Relaxed structures from a DFT study of Si on Hf's site next to a vacancy of O in HfSiO4 (I41/amd)

They can include metastable forms and reference structures, such as a clean host or a free molecule. Learned potentials proposed many of the starting structures, and made any amorphous part.

A periodic cell (Hf29O119Si31, charge +2), relaxed in HSE06:
179
Lattice="9.8859 3.2953 8.9375 3.2953 -9.8859 -8.9375 -3.2953 9.8859 -8.9375" pbc="T T T"
O 0.013 1.452 -15.947
Si 0.011 0.167 -14.906
O 1.228 -3.277 -14.503
O 1.22 0.089 -13.823
Hf 3.301 0.016 -13.404
Si 0.011 3.305 -13.373
O 3.306 -2.057 -12.976
O 3.298 2.099 -12.979
O 0.012 2.091 -12.322
O 0.006 4.508 -12.312
Si 3.306 -3.287 -11.925
Si 3.311 3.306 -11.894
O 2.083 0.006 -11.498
O 4.514 0.008 -11.501
O -2.069 6.617 -11.521
O 2.115 -3.336 -10.823
O 4.496 -3.333 -10.819
O 2.097 3.308 -10.823
O 4.528 3.303 -10.829
Si 3.3 0.032 -10.436
Hf 0.01 3.286 -10.405
Hf 6.613 3.283 -10.415
O 6.59 -1.229 -10.016
O -0.006 1.191 -10.033
O 6.579 1.196 -10.016
O 0.017 5.366 -10
O 3.31 -8.057 -9.645
O 3.298 -1.192 -9.344
O 3.303 1.213 -9.335
O 3.356 5.389 -9.338
Hf 3.304 -3.166 -8.96
Si 6.594 -0.015 -8.939
Hf 3.322 3.3 -8.931
Si 0.042 6.591 -8.94
O 1.251 -3.341 -8.533
O 5.352 -3.308 -8.52
O 1.227 3.245 -8.509
O 5.403 3.305 -8.522
O 7.826 3.281 -8.509
O 4.875 -6.544 -8.003
O 1.197 -0.035 -7.891
O 5.375 -0.023 -7.861
O 7.806 -0.003 -7.859
O -1.171 6.616 -7.859
O 1.267 6.602 -7.868
Hf 3.36 6.594 -7.474
Si 6.577 -3.308 -7.45
Hf 3.308 0.013 -7.426
Si 0.009 3.243 -7.445
Si 6.614 3.294 -7.441
Si 3.31 -6.601 -7.081
O 3.308 -4.71 -7.096
O 3.293 -2.195 -7.051
O 3.317 2.08 -7.039
O 9.9 2.219 -7.018
O 3.342 4.513 -7.047
O 6.56 -4.522 -6.373
O 6.589 -2.094 -6.375
O 6.589 2.081 -6.365
O 0.013 4.512 -6.423
O 6.652 4.508 -6.363
O 0.027 8.704 -6.361
O 0.008 2.057 -6.307
Si 3.305 -3.455 -6.002
Hf 6.596 -0.005 -5.962
Si 3.324 3.301 -5.968
Hf 0.03 6.646 -5.993
Hf 6.602 -6.58 -5.909
Hf 6.604 6.569 -5.914
O 4.464 -6.566 -5.597
O 2.05 0.023 -5.555
O 4.483 -0.007 -5.562
O 8.687 0.02 -5.561
O 2.118 6.595 -5.572
O 4.539 6.592 -5.572
O 8.742 6.609 -5.6
O 2.093 -3.382 -4.919
O 4.511 -3.388 -4.911
O 8.674 -3.304 -4.891
O 2.089 3.31 -4.922
O 4.523 3.296 -4.885
O 8.686 3.375 -4.882
O 2.096 9.89 -4.888
Hf 0.008 3.453 -4.578
Hf 6.598 -3.292 -4.476
Si 3.275 -0.007 -4.475
Si 9.901 0.012 -4.485
Hf 6.6 3.281 -4.467
Si 3.318 6.594 -4.483
O 6.592 -1.217 -4.064
O 6.592 1.204 -4.059
O 0.018 5.439 -4.124
O 6.603 -5.377 -4.046
O 6.608 5.376 -4.047
O 6.614 7.793 -4.041
O 0.011 1.405 -3.462
O 9.92 -5.383 -3.396
O 3.312 -1.237 -3.428
O 9.891 -1.207 -3.409
O 3.263 1.2 -3.388
O 9.912 1.218 -3.408
O 3.322 5.381 -3.405
O 3.31 7.801 -3.403
Hf 3.322 -3.292 -2.987
Hf 9.913 -3.294 -2.984
Si 6.592 -0.008 -2.982
Hf 3.286 3.3 -2.979
Hf 9.884 3.288 -2.996
Si 6.603 6.58 -2.959
Hf 3.308 9.888 -2.981
O 5.414 -3.296 -2.564
O 7.848 -3.3 -2.558
O 11.98 -3.186 -2.633
O 5.353 3.282 -2.559
O 7.789 3.277 -2.554
O 1.223 3.406 -2.627
O 5.406 9.901 -2.574
Si 0.01 2.5 -2.103
O 1.25 -0.267 -1.889
O 5.383 -0.009 -1.9
O 7.808 -0.006 -1.908
O 5.383 6.575 -1.897
O 7.814 6.571 -1.887
Si 6.636 -3.295 -1.492
Hf 3.302 -0.008 -1.478
Hf 9.888 -0.038 -1.507
Si 6.561 3.283 -1.491
Hf 3.308 6.569 -1.492
Si 6.613 9.868 -1.487
O 10.111 -4.521 -1.078
O 3.35 -2.092 -1.087
O 10.042 -2.099 -1.071
O 9.894 2.047 -1.095
O 3.108 2.078 -1.071
O 3.16 4.503 -1.064
O 6.657 -2.092 -0.401
O 6.54 2.081 -0.399
O 6.536 4.487 -0.4
O 6.617 8.648 -0.425
O 6.61 11.043 -0.361
Si 10.266 -3.308 0.008
Hf 6.601 -0.005 0
Si 2.95 3.293 0.013
Si 9.868 3.265 -0.042
Hf 6.584 6.586 0.005
Hf 6.605 13.117 0.01
O 2.093 -0.002 0.426
O 4.52 0.02 0.42
O 8.699 -0.042 0.395
O 8.678 6.527 0.429
O 4.489 6.574 0.406
O 11.642 -3.25 0.924
O 8.647 3.265 1.039
O 9.027 -3.32 1.09
O 4.197 3.283 1.093
Si 9.911 -0.065 1.466
Si 3.305 0.029 1.494
Hf 6.521 3.296 1.456
Hf 6.605 9.9 1.499
O 6.63 -1.211 1.897
O 6.597 1.222 1.903
O 6.557 5.371 1.889
O 6.586 7.808 1.887
O 9.897 1.166 2.523
O 9.936 -1.249 2.571
O 3.263 1.24 2.574
Hf 9.869 3.207 2.845
Si 6.608 0.002 2.978
Si 6.578 6.592 2.962
O 5.388 3.303 3.364
O 7.824 3.331 3.373
O 7.831 -0.002 4.045
O 7.813 6.599 4.01
Hf 9.909 -0.024 4.459
Si 6.609 3.298 4.454
O 9.894 2.171 4.764
O 6.58 2.076 5.515
Si 9.899 3.144 6.033
O 8.663 3.029 7.049

A periodic cell (Hf29O119Si31), relaxed in HSE06:
179
Lattice="9.8859 3.2953 8.9375 3.2953 -9.8859 -8.9375 -3.2953 9.8859 -8.9375" pbc="T T T"
O 0.002 1.23 -15.99
Si 0.002 0.02 -14.906
O 1.222 -3.284 -14.48
O 1.215 0.009 -13.824
Hf 3.304 0.014 -13.419
Si 0.004 3.276 -13.383
O 3.354 -2.078 -13.045
O 3.316 2.056 -12.971
O 0.002 2.068 -12.301
O 0.007 4.49 -12.313
Si 3.351 -3.291 -12.013
Si 3.299 3.27 -11.906
O 2.077 -0.113 -11.508
O 4.5 -0.121 -11.481
O -2.087 6.607 -11.495
O 2.036 -3.292 -10.997
O 2.092 3.241 -10.822
O 4.506 3.251 -10.821
O 4.377 -3.293 -10.733
Si 3.268 -6.379 -10.412
Si 3.275 -0.207 -10.416
Hf -0.007 3.286 -10.42
Hf 6.589 3.292 -10.419
O 6.571 -1.221 -10.003
O 0.003 1.188 -10.012
O 6.573 1.203 -10.012
O 0 5.373 -10.012
Si 2.902 -3.293 -9.533
O 3.179 -5.033 -9.414
O 3.181 -1.553 -9.415
O 3.292 -7.577 -9.323
O 3.293 0.988 -9.323
O 3.307 5.342 -9.348
Si -0.001 6.594 -8.952
Hf 3.295 -9.818 -8.939
Si 6.57 -0.007 -8.93
Hf 3.296 3.23 -8.938
O 1.404 -3.294 -8.638
O 1.218 3.265 -8.526
O 5.379 3.273 -8.522
O 7.803 3.312 -8.524
O 1.212 -0.03 -7.857
O 5.359 -0.04 -7.855
O 7.793 0.012 -7.871
O -1.21 6.6 -7.87
O 1.216 6.592 -7.876
O 5.365 -6.543 -7.849
Si 6.422 -3.295 -7.569
Si 0 3.281 -7.455
Hf 3.308 6.567 -7.453
Hf 3.292 -6.518 -7.376
Hf 3.286 -0.07 -7.377
Si 6.591 3.288 -7.442
O 3.295 2.066 -7.047
O 9.892 2.105 -7.048
O 3.292 4.485 -7.041
O 3.307 -4.592 -6.861
O 3.301 -1.997 -6.862
O 6.58 -4.496 -6.378
O 6.577 -2.096 -6.384
O -0.005 2.073 -6.375
O 6.593 2.076 -6.37
O 0.003 4.501 -6.39
O 6.584 4.507 -6.373
O 0.004 8.687 -6.389
Hf 6.59 -6.549 -5.956
Hf 0.004 -0.005 -5.964
Hf 6.578 -0.041 -5.967
Si 3.292 3.274 -5.961
Hf 0.01 6.594 -6.013
Hf 6.6 6.59 -5.962
Si 3.318 -3.294 -5.945
O 8.67 0.003 -5.576
O 2.094 6.589 -5.567
O 4.522 -6.652 -5.504
O 2.066 0.067 -5.508
O 4.51 0.061 -5.505
O 8.667 6.529 -5.508
O 4.513 6.592 -5.538
O 8.684 -3.301 -4.884
O 2.078 3.275 -4.88
O 4.5 3.294 -4.878
O 8.675 3.311 -4.889
O 2.104 9.897 -4.885
O 2.103 -3.296 -4.835
O 4.516 -3.293 -4.832
Hf 6.585 -3.304 -4.512
Si 9.871 0 -4.498
Hf -0.002 3.292 -4.475
Hf 6.585 3.289 -4.472
Si 3.292 6.593 -4.468
Si 3.287 0.027 -4.444
O 6.588 -1.219 -4.056
O 0.052 5.381 -4.107
O 6.576 5.376 -4.05
O 6.588 7.808 -4.069
O 6.598 -5.396 -4.039
O -0.015 1.239 -4.04
O 6.593 1.212 -4.044
O 9.887 -5.386 -3.39
O 3.282 -1.189 -3.376
O 9.842 -1.21 -3.415
O 3.283 1.234 -3.36
O 9.836 1.206 -3.413
O 3.256 5.389 -3.382
O 3.261 7.801 -3.387
Hf 3.308 -3.293 -2.984
Hf 9.875 -3.304 -2.992
Si -0.007 0.023 -2.975
Si 6.556 -0.007 -2.986
Hf 3.283 3.313 -2.965
Hf 9.88 3.293 -2.983
Si 6.586 6.597 -2.985
Hf 3.297 9.877 -2.974
O 7.812 -3.306 -2.563
O 11.958 -3.184 -2.567
O 5.368 3.302 -2.557
O 7.799 3.285 -2.566
O 5.372 9.893 -2.562
O 5.381 -3.306 -2.545
O 1.197 3.425 -2.54
O 5.366 -0.006 -1.892
O 7.767 -0.015 -1.893
O 1.197 0.052 -1.888
O 5.371 6.606 -1.908
O 7.795 6.597 -1.907
Hf 9.784 -0.007 -1.555
Si 6.6 -3.323 -1.487
Hf 3.289 0.015 -1.483
Si 6.587 3.292 -1.488
Si 6.584 9.917 -1.486
Hf 3.324 6.596 -1.43
O 9.891 -4.502 -1.077
O 3.29 -2.071 -1.074
O 9.892 -2.07 -1.081
O 3.278 2.106 -1.063
O 9.889 2.057 -1.082
O 3.28 4.529 -1.058
O 6.611 -2.103 -0.407
O 6.598 2.072 -0.415
O 6.59 4.504 -0.412
O 6.587 8.702 -0.409
O 6.585 11.141 -0.417
Si 9.895 -3.288 -0.001
Hf 6.598 -0.012 0.021
Si 3.282 3.315 0.017
Si 9.888 3.273 0
Hf 6.575 6.601 0.005
O 2.087 0.035 0.411
O 4.521 0.012 0.416
O 8.805 -0.004 0.392
O 4.525 6.593 0.424
O 8.677 6.581 0.405
O 8.682 -3.295 1.077
O 11.103 -3.276 1.08
O 4.507 3.295 1.077
O 8.675 3.277 1.075
Si 10.054 -0.002 1.44
Si 3.302 0.025 1.487
Hf 6.589 3.3 1.488
Hf 6.579 9.904 1.474
O 6.615 -1.214 1.894
O 6.624 1.202 1.892
O 6.608 5.378 1.901
O 6.608 7.813 1.9
O 10.007 -1.21 2.519
O 10.003 1.206 2.525
O 3.305 1.23 2.566
Si 6.619 -0.004 2.979
Si 6.591 6.596 2.97
O 5.385 3.289 3.391
O 7.81 3.284 3.395
O 7.838 -0.01 4.041
O 7.806 6.594 4.051
Hf 9.93 0.005 4.464
Si 6.595 3.287 4.469
O 9.881 2.1 4.886
O 6.596 2.077 5.55
O 8.673 3.338 7.049

A periodic cell (Hf29O119Si31, charge -1, net moment 1 μB), relaxed in HSE06:
179
Lattice="9.8859 3.2953 8.9375 3.2953 -9.8859 -8.9375 -3.2953 9.8859 -8.9375" pbc="T T T"
O -0.006 1.221 -15.989
Si -0.006 0.023 -14.906
O 1.218 -3.285 -14.485
O 1.207 0.009 -13.825
Hf 3.294 0.01 -13.416
Si 0 3.289 -13.412
O 3.293 -2.077 -12.994
O 3.316 2.073 -12.978
O 0 2.086 -12.313
O 0.003 4.507 -12.334
Si 3.397 -3.279 -11.906
Si 3.297 3.292 -11.915
O 4.497 -0.052 -11.479
O 2.066 0.003 -11.518
O -2.082 6.594 -11.492
O 4.621 -3.24 -10.892
O 2.16 -3.221 -10.788
O 2.086 3.28 -10.833
O 4.505 3.288 -10.832
Si 3.276 -6.573 -10.409
Si 3.262 -0.027 -10.435
Hf -0.005 3.305 -10.427
Hf 6.589 3.29 -10.423
O 6.597 -1.211 -10.01
O -0.005 1.214 -10.01
O 6.575 1.208 -10.007
O 0.005 5.38 -10.009
O 3.3 -7.838 -9.393
O 3.133 -1.284 -9.371
O 3.296 5.371 -9.352
O 3.214 -5.402 -9.32
O 3.296 1.156 -9.339
Si 2.865 -2.994 -9.187
Hf 3.291 -9.864 -8.927
Si 6.578 -0.006 -8.931
Hf 3.291 3.279 -8.936
Si 0.003 6.595 -8.937
O 1.257 -3.186 -8.58
O 1.214 3.295 -8.515
O 5.37 3.287 -8.522
O 7.791 3.291 -8.525
O 5.382 -6.592 -7.854
O 1.199 0.009 -7.852
O 5.353 -0.029 -7.869
O 7.792 0.007 -7.858
O -1.209 6.598 -7.86
O 1.215 6.595 -7.856
Si 6.43 -3.294 -7.58
Hf 3.289 -6.506 -7.476
Hf 3.281 -0.031 -7.4
Si -0.003 3.303 -7.442
Si 6.583 3.282 -7.444
Hf 3.3 6.584 -7.447
O 3.287 2.081 -7.035
O 9.881 2.086 -7.025
O 3.292 4.503 -7.034
O 3.235 -2.02 -6.948
O 3.261 -4.617 -6.829
O 6.58 -4.494 -6.38
O 6.587 -2.093 -6.383
O -0.009 2.09 -6.366
O 6.585 2.068 -6.372
O 0.002 4.516 -6.363
O 6.572 4.496 -6.369
O 0.004 8.678 -6.371
Hf 6.573 -6.553 -5.964
Si 3.29 -3.292 -5.968
Hf 6.584 -0.044 -5.964
Si 3.289 3.291 -5.956
Hf 0.006 6.596 -5.953
Hf 6.607 6.581 -5.967
O 4.515 6.59 -5.563
O 4.527 -6.64 -5.514
O 4.504 0.028 -5.526
O 8.674 -0.005 -5.542
O 2.069 0.05 -5.518
O 8.651 6.528 -5.513
O 2.09 6.594 -5.531
O 4.5 -3.253 -4.864
O 8.683 -3.288 -4.878
O 2.076 3.298 -4.88
O 4.502 3.284 -4.883
O 8.67 3.304 -4.882
O 2.092 9.885 -4.877
O 2.084 -3.26 -4.847
Hf 6.578 -3.299 -4.528
Si 3.29 0.019 -4.453
Si 9.892 0.006 -4.479
Hf 6.579 3.289 -4.472
Si 3.319 6.594 -4.464
Hf -0.005 3.3 -4.449
O 6.589 -1.217 -4.055
O 6.576 5.372 -4.052
O 6.592 7.805 -4.067
O 6.593 -5.378 -4.048
O -0.012 1.216 -4.046
O 6.591 1.21 -4.048
O -0.008 5.389 -4.03
O 9.881 -5.385 -3.393
O 3.293 -1.192 -3.379
O 9.91 -1.196 -3.385
O 3.293 1.227 -3.375
O 9.887 1.212 -3.392
O 3.331 5.372 -3.406
O 3.352 7.822 -3.414
Hf 3.305 -3.288 -2.993
Hf 9.885 -3.305 -2.989
Si 6.573 -0.005 -2.984
Hf 3.281 3.312 -2.97
Hf 9.872 3.316 -2.989
Si 6.595 6.593 -2.986
Hf 3.301 9.871 -2.973
O 5.379 -3.299 -2.563
O 7.814 -3.288 -2.562
O 11.961 -3.301 -2.578
O 1.199 3.317 -2.562
O 5.373 3.289 -2.561
O 7.798 3.29 -2.565
O 5.38 9.895 -2.563
O 1.21 -0.012 -1.905
O 5.376 -0.003 -1.894
O 7.793 -0.006 -1.906
O 5.393 6.598 -1.903
O 7.811 6.595 -1.914
Si 6.595 -3.301 -1.497
Hf 3.285 0.006 -1.485
Hf 9.83 0.005 -1.529
Si 6.585 3.291 -1.488
Si 6.589 9.894 -1.484
Hf 3.32 6.59 -1.441
O 9.88 -4.501 -1.084
O 3.301 -2.076 -1.071
O 9.907 -2.062 -1.069
O 3.29 2.087 -1.067
O 9.88 2.085 -1.081
O 3.292 4.509 -1.071
O 6.593 -2.085 -0.416
O 6.596 2.073 -0.416
O 6.594 4.502 -0.413
O 6.59 8.681 -0.409
O 6.586 11.104 -0.406
Si 9.886 -3.291 -0.005
Hf 6.584 -0.006 0.012
Si 3.29 3.302 0.007
Si 9.877 3.299 0.003
Hf 6.574 6.594 0.003
O 2.088 -0.001 0.416
O 4.514 0.003 0.42
O 8.72 -0.001 0.399
O 4.55 6.587 0.441
O 8.677 6.599 0.415
O 8.664 -3.286 1.06
O 11.077 -3.326 1.088
O 4.513 3.294 1.07
O 8.665 3.292 1.077
Si 3.297 0.009 1.493
Si 9.928 0.024 1.481
Hf 6.581 3.302 1.493
Hf 6.587 9.893 1.484
O 6.599 -1.209 1.901
O 6.601 1.208 1.9
O 6.611 5.376 1.909
O 6.609 7.814 1.908
O 9.95 -1.203 2.529
O 3.306 1.216 2.57
O 9.912 1.227 2.554
Si 6.602 0.001 2.984
Hf 9.88 3.31 2.986
Si 6.59 6.596 2.974
O 5.377 3.293 3.39
O 7.801 3.288 3.398
O 7.824 0.009 4.044
O 7.803 6.597 4.054
Hf 9.913 0.004 4.474
Si 6.584 3.286 4.47
O 9.882 2.088 4.879
O 6.581 2.075 5.547
Si 9.879 3.294 5.963
O 8.662 3.281 7.031

A periodic cell (Hf29O119Si31, charge +2), relaxed in DD-r2SCAN (26.9% exact exchange):
179
Lattice="9.8282 3.2761 8.9057 3.2761 -9.8282 -8.9057 -3.2761 9.8282 -8.9057" pbc="T T T"
O 0.001 1.451 -15.884
Si -0.001 0.169 -14.85
O 1.213 -3.254 -14.443
O 1.204 0.093 -13.775
Hf 3.271 0.018 -13.352
Si 0.001 3.289 -13.321
O 3.277 -2.041 -12.921
O 3.265 2.088 -12.926
O 0.002 2.08 -12.278
O -0.005 4.487 -12.267
Si 3.277 -3.267 -11.88
Si 3.279 3.29 -11.848
O 4.478 0.011 -11.452
O -2.067 6.586 -11.472
O 2.058 0.008 -11.449
O 2.09 -3.316 -10.786
O 4.461 -3.313 -10.782
O 2.071 3.291 -10.784
O 4.491 3.286 -10.791
Si 3.269 0.032 -10.394
Hf -0.002 3.27 -10.363
Hf 6.561 3.266 -10.374
O 6.54 -1.22 -9.972
O -0.018 1.189 -9.989
O 6.53 1.194 -9.972
O 0.006 5.336 -9.956
O 3.276 -7.998 -9.604
O 3.266 -1.187 -9.312
O 3.272 1.209 -9.301
O 3.326 5.357 -9.306
Hf 3.273 -3.152 -8.927
Si 6.544 -0.012 -8.903
Hf 3.291 3.282 -8.895
Si 0.034 6.556 -8.904
O 1.233 -3.319 -8.495
O 5.309 -3.287 -8.482
O 1.21 3.228 -8.47
O 5.358 3.288 -8.484
O 7.771 3.265 -8.471
O 4.84 -6.503 -7.967
O 1.179 -0.031 -7.863
O 5.33 -0.021 -7.833
O 7.752 0.001 -7.831
O -1.176 6.582 -7.831
O 1.254 6.566 -7.841
Si 6.528 -3.286 -7.42
Hf 3.275 0.011 -7.396
Si -0.002 3.228 -7.414
Si 6.564 3.277 -7.412
Hf 3.341 6.558 -7.444
O 3.276 -4.687 -7.062
Si 3.278 -6.559 -7.05
O 3.261 -2.18 -7.021
O 3.286 2.067 -7.005
O 9.831 2.207 -6.986
O 3.311 4.49 -7.014
O 6.511 -4.494 -6.352
O 6.539 -2.077 -6.353
O 0.001 4.49 -6.399
O -0.004 2.047 -6.283
O 6.539 2.07 -6.342
O 6.602 4.487 -6.342
O 0.016 8.655 -6.339
Si 3.274 -3.433 -5.978
Hf 0.022 6.608 -5.969
Hf 6.55 -6.539 -5.884
Hf 6.546 -0.002 -5.937
Si 3.292 3.283 -5.943
Hf 6.559 6.535 -5.891
O 4.427 -6.525 -5.57
O 8.681 6.573 -5.572
O 2.024 0.026 -5.527
O 4.447 -0.006 -5.534
O 8.624 0.025 -5.533
O 2.095 6.56 -5.545
O 4.505 6.557 -5.542
O 2.068 -3.361 -4.903
O 4.475 -3.367 -4.895
O 8.61 -3.281 -4.873
O 2.064 3.291 -4.902
O 4.487 3.281 -4.867
O 8.623 3.359 -4.866
O 2.071 9.836 -4.871
Hf -0.004 3.434 -4.557
Hf 6.547 -3.27 -4.457
Si 3.244 -0.003 -4.456
Si 9.833 0.015 -4.466
Si 3.289 6.559 -4.463
Hf 6.551 3.265 -4.448
O 0.008 5.409 -4.103
O 6.55 -5.342 -4.024
O 6.542 -1.208 -4.042
O 6.541 1.202 -4.037
O 6.561 5.347 -4.026
O 6.568 7.754 -4.02
O 9.851 -5.346 -3.382
O 3.281 -1.228 -3.416
O 9.822 -1.198 -3.397
O 3.231 1.198 -3.376
O 9.844 1.216 -3.396
O -0.001 1.409 -3.44
O 3.292 5.351 -3.393
O 3.28 7.761 -3.39
Hf 3.291 -3.269 -2.972
Hf 9.841 -3.27 -2.969
Si 6.541 -0.004 -2.968
Hf 3.257 3.285 -2.964
Hf 9.815 3.273 -2.98
Hf 3.277 9.833 -2.966
Si 6.555 6.546 -2.946
O 11.895 -3.155 -2.611
O 1.206 3.398 -2.606
O 5.361 9.849 -2.557
O 5.368 -3.273 -2.548
O 7.79 -3.278 -2.543
O 5.31 3.268 -2.544
O 7.735 3.262 -2.537
Si -0.002 2.501 -2.085
O 1.231 -0.255 -1.882
O 5.338 -0.006 -1.894
O 7.753 -0.001 -1.902
O 5.34 6.542 -1.892
O 7.759 6.536 -1.88
Si 6.585 -3.273 -1.483
Hf 3.272 -0.005 -1.469
Hf 9.818 -0.033 -1.498
Si 6.512 3.268 -1.482
Hf 3.279 6.535 -1.483
Si 6.564 9.816 -1.478
O 10.037 -4.492 -1.064
O 3.319 -2.075 -1.075
O 9.963 -2.082 -1.057
O 9.824 2.037 -1.083
O 3.079 2.068 -1.059
O 3.137 4.482 -1.05
O 6.608 -2.074 -0.401
O 6.488 2.071 -0.399
O 6.485 4.468 -0.4
O 6.569 8.601 -0.424
O 6.56 10.985 -0.36
Si 10.183 -3.285 0.014
Hf 6.551 -0.002 0.004
Si 9.797 3.25 -0.036
Si 2.928 3.277 0.018
Hf 6.535 6.552 0.009
Hf 6.555 13.047 0.015
O 2.067 0.002 0.433
O 4.483 0.023 0.426
O 8.635 -0.036 0.401
O 4.454 6.541 0.412
O 8.614 6.492 0.437
O 11.548 -3.23 0.934
O 8.58 3.251 1.035
O 8.944 -3.298 1.086
O 4.172 3.266 1.089
Si 9.841 -0.061 1.464
Si 3.274 0.032 1.492
Hf 6.462 3.28 1.454
Hf 6.557 9.85 1.498
O 6.581 -1.202 1.897
O 6.546 1.221 1.904
O 6.507 5.342 1.89
O 6.538 7.769 1.889
O 9.828 1.163 2.515
O 9.866 -1.241 2.559
O 3.232 1.239 2.563
Hf 9.797 3.193 2.84
Si 6.558 0.006 2.97
Si 6.529 6.557 2.955
O 5.342 3.288 3.362
O 7.768 3.317 3.371
O 7.775 0.001 4.031
O 7.757 6.561 3.998
Hf 9.839 -0.018 4.446
Si 6.558 3.284 4.443
O 9.823 2.163 4.754
O 6.53 2.066 5.496
Si 9.829 3.133 6.014
O 8.6 3.021 7.024

A periodic cell (Hf29O119Si31), relaxed in DD-r2SCAN (26.9% exact exchange):
179
Lattice="9.8282 3.2761 8.9057 3.2761 -9.8282 -8.9057 -3.2761 9.8282 -8.9057" pbc="T T T"
O 0 1.225 -15.929
Si 0 0.02 -14.853
O 1.215 -3.265 -14.424
O 1.207 0.009 -13.779
Hf 3.282 0.013 -13.372
Si 0.001 3.257 -13.337
O 3.331 -2.064 -12.993
O 3.294 2.043 -12.923
O -0.001 2.055 -12.263
O 0.004 4.466 -12.274
Si 3.328 -3.272 -11.968
Si 3.276 3.252 -11.865
O 2.062 -0.113 -11.462
O -2.076 6.569 -11.451
O 4.473 -0.119 -11.435
O 2.024 -3.273 -10.954
O 2.074 3.223 -10.789
O 4.478 3.233 -10.788
O 4.352 -3.273 -10.698
Si 3.247 -6.344 -10.374
Si 3.254 -0.203 -10.378
Hf -0.011 3.268 -10.384
Hf 6.548 3.274 -10.383
O 6.533 -1.212 -9.966
O 0 1.184 -9.974
O 6.532 1.201 -9.973
O -0.003 5.34 -9.973
Si 2.884 -3.273 -9.495
O 3.16 -5.004 -9.383
O 3.163 -1.544 -9.384
O 3.269 -7.54 -9.295
O 3.27 0.99 -9.296
O 3.285 5.308 -9.32
Hf 3.273 -9.757 -8.909
Si 6.53 -0.004 -8.9
Hf 3.273 3.208 -8.908
Si -0.003 6.556 -8.921
O 1.399 -3.275 -8.602
O 1.208 3.246 -8.493
O 5.343 3.255 -8.489
O 7.757 3.294 -8.49
O 1.208 6.553 -7.853
O 5.329 -6.508 -7.828
O 1.204 -0.028 -7.835
O 5.323 -0.036 -7.834
O 7.746 0.014 -7.847
O -1.207 6.562 -7.846
Si 6.381 -3.276 -7.542
Hf 3.27 -6.483 -7.352
Hf 3.264 -0.067 -7.354
Si -0.004 3.262 -7.43
Si 6.55 3.269 -7.417
Hf 3.285 6.528 -7.427
O 3.273 2.052 -7.019
O 9.832 2.092 -7.019
O 3.27 4.461 -7.012
O 3.281 -4.565 -6.836
O 3.275 -1.985 -6.837
O 6.535 -4.471 -6.362
O 6.533 -2.082 -6.368
O -0.009 2.06 -6.357
O 6.551 2.062 -6.353
O 0 4.477 -6.371
O 6.542 4.483 -6.355
O 0.001 8.635 -6.37
Hf 0.007 6.556 -5.991
Hf 6.548 -6.512 -5.937
Si 3.293 -3.275 -5.925
Hf 0.001 -0.005 -5.944
Hf 6.537 -0.038 -5.947
Si 3.269 3.256 -5.94
Hf 6.558 6.553 -5.941
O 8.616 0.003 -5.553
O 4.494 -6.612 -5.482
O 2.05 0.067 -5.486
O 4.482 0.059 -5.483
O 8.612 6.492 -5.486
O 2.076 6.551 -5.544
O 4.485 6.553 -5.514
O 8.628 -3.281 -4.872
O 2.061 3.255 -4.867
O 4.472 3.275 -4.865
O 8.621 3.292 -4.876
O 2.087 9.839 -4.872
O 2.085 -3.276 -4.822
O 4.487 -3.273 -4.82
Hf 6.544 -3.284 -4.497
Si 9.812 0 -4.483
Hf -0.005 3.273 -4.46
Hf 6.544 3.271 -4.456
Si 3.269 6.554 -4.452
Si 3.265 0.027 -4.43
O 0.048 5.348 -4.087
O 6.545 7.764 -4.05
O 6.556 -5.362 -4.022
O 6.548 -1.214 -4.04
O -0.019 1.233 -4.023
O 6.552 1.206 -4.027
O 6.534 5.343 -4.032
O 9.827 -5.352 -3.383
O 3.261 -1.185 -3.37
O 9.784 -1.204 -3.407
O 3.262 1.227 -3.354
O 9.778 1.201 -3.405
O 3.23 5.356 -3.374
O 3.236 7.758 -3.38
Hf 3.285 -3.273 -2.975
Hf 9.815 -3.284 -2.982
Si 6.516 -0.008 -2.977
Hf 3.262 3.293 -2.955
Hf 9.821 3.275 -2.973
Si 6.542 6.558 -2.974
Hf 3.275 9.819 -2.964
O 7.766 -3.286 -2.551
O 11.884 -3.164 -2.553
O 7.753 3.266 -2.553
O 5.345 -3.287 -2.534
O 5.333 3.282 -2.546
O 1.189 3.404 -2.526
O 5.337 9.837 -2.55
O 5.332 -0.006 -1.89
O 7.722 -0.015 -1.892
O 1.19 0.052 -1.887
O 5.332 6.568 -1.904
O 7.747 6.559 -1.904
Si 6.559 -3.304 -1.483
Hf 3.268 0.014 -1.478
Hf 9.727 -0.006 -1.55
Si 6.546 3.272 -1.483
Si 6.543 9.86 -1.481
Hf 3.293 6.557 -1.423
O 9.83 -4.476 -1.071
O 3.269 -2.057 -1.067
O 9.834 -2.055 -1.073
O 9.831 2.043 -1.074
O 3.257 2.089 -1.057
O 3.26 4.5 -1.053
O 6.571 -2.089 -0.411
O 6.558 2.058 -0.419
O 6.549 4.48 -0.416
O 6.545 8.651 -0.412
O 6.544 11.08 -0.421
Si 9.834 -3.269 -0.002
Hf 6.561 -0.013 0.02
Si 3.261 3.293 0.015
Si 9.828 3.254 -0.001
Hf 6.532 6.564 0.003
O 2.071 0.034 0.412
O 4.495 0.011 0.418
O 8.75 -0.004 0.393
O 8.62 6.543 0.407
O 4.493 6.555 0.426
O 8.627 -3.275 1.068
O 11.038 -3.257 1.07
O 4.479 3.274 1.069
O 8.62 3.258 1.066
Si 9.995 -0.002 1.433
Si 3.28 0.024 1.481
Hf 6.548 3.281 1.481
Hf 6.539 9.848 1.468
O 6.574 -1.209 1.891
O 6.584 1.197 1.889
O 6.566 5.346 1.897
O 6.566 7.77 1.897
O 9.946 -1.205 2.505
O 9.942 1.201 2.51
O 3.282 1.224 2.552
Si 6.578 -0.004 2.967
Si 6.549 6.558 2.958
O 5.349 3.269 3.382
O 7.763 3.266 3.385
O 7.791 -0.01 4.023
O 7.759 6.557 4.032
Hf 9.868 0.005 4.448
Si 6.553 3.268 4.452
O 9.82 2.086 4.871
O 6.554 2.063 5.525
Si 9.819 3.299 5.94
O 8.618 3.32 7.018
